Computed values

Formula  Symmetry  Case  Functional  Remark  Result
the aqueous oxidation of the Si-H bond of Si(SiH3)F2-H (a cluster model of silicon) by H2O2 with NH3  -  3 further explicit waters, etchant at 1 mol/L, its parts already together, multistep oxidation  ωB97M-V/SMD//B3LYP-D4  this method missed its lab check; probably too high, as this functional overestimates saddles with a long O-O bond  gas-phase electronic part of the Gibbs energy barrier at 25 °C 53.2 kJ/mol; continuum solvation part of the Gibbs energy barrier at 25 °C 41.2 kJ/mol; zero-point part of the Gibbs energy barrier at 25 °C -14.4 kJ/mol; thermal enthalpy part of the Gibbs energy barrier at 25 °C 2.2 kJ/mol; entropic (-TΔS) part of the Gibbs energy barrier at 25 °C -4.6 kJ/mol
gallium zinc oxide (amorphous, 1 Ga per 1 Zn)  -  O atom (neighbours Ga at 1.82 Å (which has 4 O), Ga at 1.83 Å (4 O), Zn at 1.96 Å (4 O)), pristine, quenched model 3, 1 eV broadening, energies calibrated against the measured ZnO peak  r2SCAN with a full core hole  such values missed their lab check; a learned potential made the glass  onset of the O K-edge absorption (where the cross-section reaches 0.25 Mb) 532.85 eV; centroid of the O K-edge absorption (over 528 to 548 eV) 538.67 eV; peak energy of the O K-edge absorption (the only peak) 536.4 eV
gallium zinc oxide (amorphous, 2 Ga per 1 Zn)  -  Zn atom (bonded to 4 O; 3.71 Å from the defect) at an O vacancy (charge +2; the missing O was bonded to 2 Ga and 1 Zn; nearest metals Zn at 2.6 Å, Zn at 3.0 Å, Ga at 3.1 Å, Ga at 3.2 Å and Ga at 3.6 Å)  HSE06 on r2SCAN geometries  such values missed their lab check; a learned potential made the glass; the sign means little, as η is near 1  quadrupole coupling C_Q of ⁶⁷Zn -12.7 MHz
2 H at a regular As–As bond near the interface of Al₂O₃ on GaAs(001) with an As-terminated surface  -  1.0 Å beneath the top (001) surface of GaAs, As-terminated, in contact with Al₂O₃, interface 1  DFT-HSE06  one site in one model; shallow levels aren't counted  stable charge across the gap of GaAs 0.00 e
Br₂ on clean monoclinic ZrO₂(1̄11)  -  coverage 0.75 per nm², reacted: split into Br (on Zr) and Br (on O and Zr), 1 Br-Br bond opened  r2SCAN+rVV10  not checked against measurements; other products may be lower  reactive adsorption energy from the gas (negative if exothermic) -1.18 eV
Si–O bond cleavage in Si(OSiH₃)(OH)₂-OSiH₃ (a cluster model of SiO₂) by F⁻ in aqueous solution  -  1 M etchant, 2 more waters treated explicitly, associative channel  ωB97M-V/C-PCM//B3LYP-D4  this method missed its lab check  Gibbs energy of the reactant complex relative to the separated reactants (25 °C) 1.6 kJ/mol; Gibbs energy of the first transition state relative to the separated reactants (Si-F forms, 25 °C) 18.7 kJ/mol; Gibbs energy of the intermediate relative to the separated reactants (adduct, 25 °C) 7.3 kJ/mol; Gibbs energy of the second transition state relative to the separated reactants (Si-O breaks, 25 °C) 44.7 kJ/mol; Gibbs energy of the product complex relative to the separated reactants (25 °C) 20.4 kJ/mol
pristine tungsten (110) substrate  -  C atom (in CH3; bonded to 3 H, and to 3 W of the surface; one of 2 alike) of the adsorbed product of the step AlMe2* → AlMe* + Me* (earlier: AlMe3 monomer dissociates at its bond to Me), areal coverage of 0.88 per square nanometer  PBEsol ΔSCF on r2SCAN+rVV10 geometries  not checked against measurements; the product may have lower forms  core-level C 1s binding-energy shift (relative to C bonded to 3 H and Al in gaseous AlMe3, after adding the adsorbate-free surface's work function) -0.07 eV
oxygen interstitial close to the amorphous ZrO₂/amorphous SiO₂ interface  -  host a-ZrO₂, depth from interface 1: 0.6 Å, bonded neighbors: 2 O at q = +2, 2 Si and 1 Zr at q = -2, Fermi level: VBM of a-ZrO₂, reservoir: O₂ molecules  DFT-HSE06  one site in one model; includes a wider rearrangement of the stack; the defect moves or rebonds away from this site; not converged with the cell's size; its depth differs with its charge; not checked against measurements  formation energy (charge -1) 3.17 eV
4H-SiC  -  silicon-site vanadium adjacent to silicon-site scandium, Si_k–Si_k site pair, M(q = -1) = 1 μ_B, M(q = -2) = 2 μ_B  DFT-HSE06  the pair isn't bound at some charges; such energies were too low in their lab check  vertical photoionization energy (electron release from charge -2) 0.85 eV; vertical emission energy if radiative (hole capture at charge -2) 2.29 eV; vertical photoionization energy (hole release from charge -1) 3.11 eV
a-In–Ga–Zn–O with cation ratio In:Ga:Zn = 3:2:1  -  Ga atom (bonded to 4 O; 3.05 Å from the defect) at an O vacancy (charge 0; the missing O was bonded to 2 In and 1 Ga; nearest metals In at 1.7 Å, In at 1.9 Å, Ga at 2.6 Å, Ga at 3.1 Å and Ga at 3.4 Å)  DFT-r2SCAN  not checked against measurements; a learned potential made the glass; with the core hole its sign may differ  initial-state Ga 1s binding-energy shift (relative to its element's mean in the defect-free film) 0.07 eV; initial-state Ga 1s binding-energy shift (relative to the same atom without the defect) 0.05 eV
the reaction Si3H8* → SiH3SiHSiH3* + H* on Ru/Si-terminated CsCl-type RuSi(110) precovered with 12.3 O per nm²  -  0.97 nm² cell  RPBE//rev-vdW-DF2  the surface itself rearranges; an adsorbed state may be short-lived; the layer rearranges into a lower form than its reference; the layer has a lower arrangement that the search missed; the barrier may be too high, as the path starts above the reactants' lowest state; counts from the reactant's rearranged layer; the top may be too high, as its layer is in a higher form than the reactant's; the search may have missed a lower arrangement of the layer; may include a further rebuilding of the surface; a lower path, on which other bonds change too, may exist  reverse activation barrier from the separately adsorbed products 0.87 eV
one H atom on free-standing monolayer h-BN with a four-atom hole (one N and its three neighbours) whose 6 rim atoms each carry one H  -  permeation TS  r2SCAN+rVV10  changing places with one of the sheet's atoms may be far easier  net spin moment 1 μB
pristine Ru(0001) slab  -  band of the antisymmetric Ru-C stretch of CH bonded to two C and Ru (mixed with the skeletal bend at CH bonded to two C and Ru; 2 modes per cell) at the reacting site after the step RuCp2 → C10H9Ru* + H* (RuCp2 dissociates at a C-H bond of a ring), A_cell = 1.0 nm²  r2SCAN+rVV10  not checked against measurements; the product may have lower forms  infrared intensity (per cell, field normal to the surface) 8.8 km/mol
RhSi  P213  B20 structure, in shear on (001) along [110], other stresses relaxed  RPBE  not checked against measurements  engineering shear strain at the peak stress 19.2 %
intermetallic PtAl₂  Fm3̄m  C1 (fluorite) structure, hydrostatic pressure held at 4 GPa, pulled along [111] with the remaining stresses relaxed to that hydrostatic state, stress and strain zeroed after pressurization  RPBE  not checked against measurements; in r2SCAN an instability sets in before the peak  ideal tensile strength (first peak of the true stress) 18.5 GPa; engineering tensile strain at the peak stress 32.5 %
Ga₂O₃ with an amorphous structure  -  Ga atom (bonded to 4 O; 2.90 Å from the defect) at interstitial H (charge -1; as H on metal; nearest metals Ga at 1.6 Å, Ga at 2.8 Å, Ga at 2.9 Å, Ga at 3.0 Å and Ga at 3.2 Å)  LAK on r2SCAN geometries  such values missed their lab check; a learned potential made the glass; usually not the lowest form at this charge  quadrupole coupling C_Q of ⁷¹Ga 33.8 MHz